Simulation summary

ordered MoS0.5Se1.5 (space group P3m1, No. 156) (biaxially strained by +3% in the (0001) plane) was studied in rev-vdW-DF2, where its lowest zone-centre optic mode frequency (negative when imaginary) equals 26.91 1/cm.

SrPd2Pb2 (space group P4/nmm) was studied in HISS, where its volume per atom equals 25 A^3/atom.

Within HSE06+D3, HfPtSe6Sn (space group R3, No. 146) (3 GPa) is found to have a change in cell volume of -9.525 %.

Within DFT-PBEsol, Ag3F7Ge (space group R3m, No. 160) (under uniaxial strain of +3% in the [11-20] direction) is found to have a computed E_g^dir of 0.659 eV.

Ag2PdY3 (space group P4/mmm, No. 123) was studied in DFT-r2SCAN, where its density of states within about 0.2 eV of the Fermi energy equals 0.738 states/eV per atom, its Hill shear modulus equals 31.82 GPa, its VRH Young's modulus equals 84.14 GPa, its elastic tensor component C11 equals 125.8 GPa, its elastic tensor component C12 equals 54.61 GPa and its elastic tensor component C13 equals 58.55 GPa.

AgISrTe (space group P4/nmm, No. 129) was studied in PET-OMat-S (machine-learned potential) (remark: without LO-TO splitting), where its highest optical phonon frequency at Γ equals 121 1/cm.

Within BEEF-vdW, Al2CTi6 (space group Fm-3m, No. 225) is found to have a density of states within about 0.2 eV of the Fermi energy of 1.236 states/eV per atom, an electron spin polarization in an energy window around E_F of -34.21 % and a largest atomic spin magnetic moment of 0.221 μB.

Within DFT-PBEsol, InO4Ru (space group P2_1/c, No. 14) (ε_biax = +3% in the (001) plane, all other strains zero) (remark: doubtful) is found to have a strain-induced change in total energy of 22.92 meV atom⁻¹ and an average in-plane normal stress (+ tensile, − compressive) of 10.35 GPa.

Within DFT-PBEsol, Br5ClGeTl2 (space group I4mm, No. 107) is found to have a volume per atom of 28 A^3/atom.

CoGe2NiSi2 (space group R3m, No. 160) was studied in DFT-r2SCAN, where its volume per atom equals 14 A^3/atom.

Within DFT-PBEsol, CCoSc (space group P4_2/mmc, No. 131) ((001)-layered antiferromagnetic order) is found to have a volume per atom of 13 A^3/atom.

Pb3Ti2O5F4 (space group I4/mmm) was studied in vdW-DF-cx, where its computed E_g^dir equals 2.288 eV.

Within DFT-r2SCAN, Al3C2HfN2 (space group C2/m, No. 12) is found to have a volume per atom of 10 A^3/atom.

Within DFT-PBEsol, NaO6Ta2Ti (space group Fm-3m, No. 225) is found to have a net spin moment of 0.2 μB per atom.

ZrHfSiGe (space group Pmmm) (on the lattice of ZrTiSiGe) was studied in rev-vdW-DF2, where its density of states within about 0.2 eV of the Fermi energy equals 0.410 states/eV per atom and its mean Fermi velocity ⟨v_F⟩ equals 4.540 10⁵ m/s.

Within HSE06+D3(BJ), GaSTeTl (space group P3m1, No. 156) (remark: doubtful: it includes the strain energy of another functional's geometry) is found to have a ΔE_f of -0.3 eV/atom.